Calculated properties

GGA-PBEsol run on Sr6TaO8 [Fm-3m], Ca dopant on a Sr site (Ca_Sr), 1-in-12 replacement finished: electronic density of states near the Fermi level (within about 0.4 eV) = 0.303 states/eV per atom
r²SCAN run on V4Mo3 [R-3m], neutral Mo vacancy (next to 8 V), 28-atom cell finished: average outward displacement of the defect's nearest neighbors = -0.032 Å, maximum displacement of a host atom from its unrelaxed position = 0.037 Å
GGA-PBEsol run on Y2FeNiGe4 [Amm2], (010) slab, 6.1 Å thick film (remark: doubtful) finished: net spin moment = 0.13 Bohr magnetons per atom
r²SCAN run on Li8O2BrCl3 [Amm2] finished: formation enthalpy = -2.02 eV atom⁻¹
PBEsol+DMFT run on TiMnO4 [P21/c], neutral Ti-on-Mn antisite (Ti_Mn), periodic cell with 36 atoms finished: maximum dynamically screened moment of a d shell in the paramagnetic state = 2.926 μB, maximum short-time (τ = 0) d-shell moment = 3.133 μB
r²SCAN+D3(BJ)-ATM run on N5S5Cl [C2/c], P substituting for N (site 1 of 3), 1 in 20 finished: energy of substitution = -0.12 eV
GGA-PBEsol run on Sr2ZnAsBi [Cmc21], neutral Bi vacancy (V_Bi), periodic cell with 30 atoms finished: calculated max. energy gap near E_F = 0.322 eV, calculated HOMO-LUMO gap = 0.000 eV
GGA-PBEsol run on Ti2Ta5 [I4/mmm] finished: electronic density of states near the Fermi level (within about 0.4 eV) = 1.536 states/eV per atom
r²SCAN+SOC run on TiCr2 [Fd-3m], Sb dopant on a Ti site (Sb_Ti), 1-in-8 replacement finished: electronic density of states near the Fermi level (within about 0.4 eV) = 0.602 states/eV per atom
r²SCAN+SOC run on 6R-TaS2 [R3m], Pt substituting for Ta (site 1 of 2), 1 in 8 finished: electronic density of states near the Fermi level (within about 0.4 eV) = 0.493 states/eV per atom
HSE run on Zn2HfO4 [C2/m], N substituting for O (3-fold site), 1 in 20 finished: calculated max. energy gap near E_F = 2.850 eV, calculated HOMO-LUMO gap = 2.850 eV, total magnetization of the cell = 1 μB, maximum local spin moment = 0.654 μB
r²SCAN run on Hf2NiSi2 [P4/mbm], (100) slab, 12.3 Å thick film finished: mean NN distance = 2.484 Å, film thickness (nucleus to nucleus) = 11.40 Å, shortest nearest-neighbor distance = 2.291 Å
r²SCAN run on Ba4SnP [P4/mmm], (101) surface, 4.6 Å film finished: vacuum work function = 1.95 eV
LDA run on In4Ga2Te3Se3 [Cm], 2D form, number of layers: 2 (remark: doubtful) finished: ionization potential (IP) = 5.07 eV
HSE run on Nb4W2Si3Ge [Amm2] finished: formation enthalpy = -0.50 eV atom⁻¹
HSE run on Zr5In3 [P63/mcm], neutral Zr vacancy (V_Zr) (8-fold site), zirconium-rich, 32 atoms/cell (remark: doubtful: it includes the strain energy of another functional's geometry) finished: formation energy E_f = 2.53 eV
r²SCAN run on MnPdNi6 [P-6m2] finished: unit-cell edge length a = 5.086 Å, lattice constant c = 4.124 Å, density = 9.230 g/cm^3, mean NN distance = 2.494 Å, mean Ni–neighbor distance (12 nearest neighbors) = 2.534 Å
HSE run on Ta2Co [I4/mcm], Bi dopant on a Ta site (Bi_Ta), 1-in-16 replacement finished: electronic density of states near the Fermi level (within about 0.4 eV) = 0.634 states/eV per atom
HSE run on RhPt2Al4 [R-3m], (0001) slab, 13.7 Å thick film finished: calculated VBM–CBM gap = 0.00 eV
LAK run on Sn2BiSb3Te8 [Cm] finished: calculated max. energy gap near E_F = 0.389 eV, calculated HOMO-LUMO gap = 0.389 eV
PBEsol+U run on PdNiF6 [R-3], (11-20) slab, 12.3 Å thick film finished: EA = 7.48 eV
MACE-MPA-0 (machine-learned potential) run on Ni3PtPd8Tl4 [I4/mmm] finished: shear sound speed (polycrystalline) = 1.757 km/s, Debye temperature derived from elastic moduli = 231.1 K
LDA run on AgCrO3F [C2/m], 2D form, number of layers: 2 finished: EA = 6.01 eV
BLYP+SOC run on MnSi2 [I4/mmm], (001) surface, 7.3 Å film finished: net spin moment = 0.04 Bohr magnetons per atom
GGA-PBEsol run on MgScNO [P4/mmm], neutral Mg vacancy (V_Mg), supercell size: 32 atoms, reference: pure elements finished: formation energy E_f = 5.74 eV
GGA-PBEsol run on YScNb2Ge2 [P4mm], neutral Sc-on-Y antisite (Sc_Y), periodic cell with 24 atoms finished: electronic density of states near the Fermi level (within about 0.4 eV) = 0.806 states/eV per atom
GGA-PBEsol run on Co2CuAl3 [P4/mmm], (110) surface, 4.0 Å film finished: γ_surf = 2.11 J/m2
r²SCAN+D3(BJ) run on AlBiSe, sheet finished: EA = 3.08 eV
GGA-PBEsol run on NiSiO3 [C2/c], (001) slab, 4.9 Å thick film finished: vacuum work function = 6.01 eV
r²SCAN+D4 run on Cd2Zn2SeTe3 [Pm], neutral Cd vacancy (V_Cd) (next to 2 Se and 2 Te), supercell size: 32 atoms, reference: pure elements finished: formation energy E_f = 3.04 eV
PBEsol+DMFT run on CuRhAl3 [P3m1] finished: maximum dynamically screened moment of a d shell in the paramagnetic state = 0.035 μB, maximum short-time (τ = 0) d-shell moment = 1.078 μB, quasi-particle mass in units of the bare band mass = 1.020
LDA run on MgHg2S3 [Imm2], (010) slab, 18.4 Å thick film finished: EA = 5.26 eV